Task: estimate the r2SCAN+rVV10 result for a short-circuited Rh(111)/Hf0.5Zr0.5O2(111)/Rh(111) capacitor with the film in the ferroelectric Pca2_1 phase (6 cation planes thick, ordered alloy, fcc Rh strained to fit the film, abrupt single-domain model, polarization counted from cubic fluorite, with 1/2 O removed and 1/2 F added for each outermost cation at its top interface, polarized toward the top interface, at the interface that the polarization points toward) (remark: not checked against measurements).
Answer: areal density of contacts from the film's Zr to the electrode's Rh 15.5 per nm², shortest length of contacts from the film's Zr to the electrode's Rh 2.83 Å and mean length of contacts from the film's Zr to the electrode's Rh 3.19 Å